Simulation summary

Q: What does r²SCAN give for wurtzite-kesterite copper zinc silicon sulfide (-2% [100] uniaxial strain) (remark: without LO-TO splitting)?
A: The top optical phonon is 521 cm-1.

Q: What does CHGNet 0.3.0 (machine-learned potential) give for Co5Pd (P-3m1) (pressurized to 15 GPa) (remark: without LO-TO splitting)?
A: The top optical phonon is 275 cm-1.